Calculated properties

According to r2SCAN+D3(BJ), SnReS3Se (C2/m) has a calculated bandgap energy of 0.00 eV.
According to HSE12+SOC, BaSO4 (Pnma) has a calculated bandgap energy of 8.61 eV.
At the DFT-LDA level, AgAlSiSe4 (I-4) shows a calculated bandgap energy of 1.59 eV.
At the HSE06 hybrid DFT level, SnHg3S4 (I-42m) shows a calculated bandgap energy of 1.25 eV.